Computed values

ZnMn3S4 (Pmn21) was studied in r²SCAN, where its max. atomic moment equals 4.15 μ_B, its net magnetization equals 0.00 T and its energy change from FM to the most stable non-FM ordering equals -131 meV per magnetic atom. Within r2SCAN+U+rVV10, NiFe2Cl6 (C2/c) is found to have a cell volume per atom of 22.3 Å³/atom.